| Crystal | Space group | Case | Functional | Remark | Result | experiment |
|---|---|---|---|---|---|---|
| rhombohedral yttrium oxyfluoride | R-3m | nickel at an interstitial site | r²SCAN with HSE06 band edges | a lower state may be missing; less sure for a partly filled d or f shell; the host's gap may be too narrow | transition level above valence band (+2/+1) 2.75 eV; transition level below conduction band (+2/+1) 3.88 eV; transition level above valence band (+1/0) 4.48 eV; transition level below conduction band (+1/0) 2.16 eV; transition level above valence band (0/-2) 5.72 eV; transition level below conduction band (0/-2) 0.92 eV | - |
| ordered Mg0.5Zn0.5O | Pmc21 | potassium on the magnesium site, chemically ordered alloy | DD-RSH-CAM | the host's gap may be too wide; this method missed its lab check | transition level above valence band (+1/0) 1.97 eV; transition level below conduction band (+1/0) 3.76 eV; transition level above valence band (0/-1) 2.53 eV; transition level below conduction band (0/-1) 3.20 eV | - |
| ordered Mg0.125Zn0.875Se | F-43m | rhenium on the zinc site, chemically ordered alloy, 4b site, 4 Se neighbors, mean bond length 2.47 Å | r²SCAN with HSE06 band edges | spin-orbit coupling matters here, and is left out; less sure for a partly filled d or f shell; the host's gap may be too narrow | transition level above valence band (+2/+1) 0.64 eV; transition level below conduction band (+2/+1) 1.86 eV; transition level above valence band (+1/0) 1.68 eV; transition level below conduction band (+1/0) 0.82 eV | - |
| diamond-cubic Ge | Fd-3m | Pt on Ge's site, in its lowest form at each charge | DD-r²SCAN | the spin is unsure | transition level above valence band (+1/0) 0.11 eV; pressure coefficient of the transition level's height above the valence band (+1/0) -6 meV/GPa; pressure coefficient of the transition level's depth below the conduction band (+1/0) 54 meV/GPa | Ge (Fd-3m): defect level below the conduction band = 0.21 eV (for Pt, electron trap, donor assignment questioned, DLTS) |